Computed values

4H-SiC (P63mc), Re on C's site, 4H polytype, quasi-cubic (k) C site, charge +1, 2 unpaired electrons, Re relaxed off the site, no free-carrier scattering, 1e20 defects/cm³, averaged over directions
functional: r²SCAN + T-matrix and Boltzmann transport
remark: this method missed its lab check on dopants that give free carriers; the defect's scattering is probably a little low; leaves out scattering by the defect's spin or reorientation
κ_ph at room temperature for a 20 nm phonon-boundary scattering length: 21.8 W m-1 K-1
κ_ph at room temperature for a 100 nm phonon-boundary scattering length: 40.9 W m-1 K-1
κ_ph at room temperature for a 1000 nm phonon-boundary scattering length: 59.3 W m-1 K-1

ZnInGaO4 (R3m), Pt on Ga's site, ordered model, neutral, 1 unpaired electron, 1e20 defects/cm³, averaged over directions
functional: HSE06 (partly with r²SCAN force constants) + T-matrix and Boltzmann transport
remark: the same calculation in r2SCAN missed its lab check; leaves out scattering by the defect's spin or reorientation; the real, disordered material conducts heat much less well
κ_ph at room temperature for a 20 nm phonon-boundary scattering length: 4.74 W m-1 K-1
κ_ph at room temperature for a 100 nm phonon-boundary scattering length: 7.37 W m-1 K-1
κ_ph at room temperature for a 1000 nm phonon-boundary scattering length: 11.4 W m-1 K-1

monoclinic gallium sesquioxide, point defect Se(O), 3-coordinated O site (2 octahedral Ga neighbours), q = +2, off-center Se, phonon–free-carrier scattering excluded, N_defect = 1×10²⁰ cm⁻³, averaged over directions
functional: r²SCAN + T-matrix and Boltzmann transport
remark: this method missed its lab check on dopants that give free carriers; the defect's scattering is probably a little low
κ_lat at room temperature with the defect modeled as a pure force-constant perturbation: 13.8 W m-1 K-1

wurtzite gallium mononitride (P6_3mc), point defect Ta(i), 1×10²⁰ cm⁻³ of defects in the +3 charge state, neglecting phonon-carrier scattering
functional: PBEsol (partly with r²SCAN force constants) + T-matrix and Boltzmann transport
remark: the same calculation in r2SCAN missed its lab check on dopants that give free carriers; the defect's scattering is probably a little low; rough, as a distortion around the defect is nearly unstable
lattice thermal conductivity perpendicular to the c axis at room temperature: 42.9 W m-1 K-1
lattice thermal conductivity along the c axis at room temperature: 36.9 W m-1 K-1